* Hf(NEt2)4 adsorbed on Ru(0001), with a quarter layer of O in hcp hollows (2×2), coverage 0.57 per nm², intact: vdW-DF2 (remark: not checked against measurements) adsorption energy (negative if bound) -1.83 eV
* SiH2 adsorbed on amorphous HfO2 with 6.7 OH per nm², coverage 0.84 per nm², intact: RPBE-D3//r2SCAN+rVV10 (remark: not checked against measurements; one small patch, and a learned potential made the glass; at best metastable, as a reacted form is lower in r2SCAN+rVV10; a bond of the surface opens) adsorption energy (negative if bound) -0.77 eV